(101) surface of α-cristobalite SiO₂ with 4.9 Q³ silanols per nm², reaction O-Ta(NtBu)(NMe2)2* + NH3 → O-Ta(NtBu)(NH2)(NMe2)* + HNMe2 (co-reactant's ligand exchange; following O-H* + Ta(NtBu)(NMe2)3 → O-Ta(NtBu)(NMe2)2* + HNMe2; the grafted Ta is bonded to one O of the surface), 1.63 nm² cell by r²SCAN+rVV10 → TS bond length of the new H-N bond 1.33 angstrom, TS bond length of the new Ta-N bond 2.24 angstrom, TS bond length of the scissile N-H bond 1.26 angstrom, TS bond length of the scissile Ta-N bond 2.20 angstrom, lower bound on the magnitude of the unstable-mode frequency at the transition state 1179 cm⁻¹
GaN(10-10) surface terminated by one NH₂ per top-layer Ga and one H per top-layer N, reaction NH2* + N2H4 → NHNH2* + NH3 (surface group's replacement), 0.99 nm² cell by r²SCAN+rVV10 → d(H–N) at the TS (bond formed) 1.09 angstrom, d(Ga–N) at the TS (bond formed) 2.37 angstrom, d(N–H) at the TS (bond cleaved) 1.53 angstrom, d(Ga–N) at the TS (bond cleaved) 2.10 angstrom, ν_i(TS), lower bound 214 cm⁻¹
hydroxylated monoclinic ZrO2(-111), with 4.5 bridging OH per nm², reaction O-Zr(NEt2)3* + H2O → O-Zr(NEt2)2(OH)* + HNEt2 (co-reactant's ligand exchange; following O-H* + Zr(NEt2)4 → O-Zr(NEt2)3* + HNEt2; the grafted Zr is bonded to two O of the surface), 1.33 nm² cell by r²SCAN+rVV10 → TS bond length of the new H-N bond 1.38 angstrom, TS bond length of the new Zr-O bond 2.39 angstrom, TS bond length of the scissile O-H bond 1.15 angstrom, TS bond length of the scissile Zr-N bond 2.28 angstrom, lower bound on the magnitude of the unstable-mode frequency at the transition state 660 cm⁻¹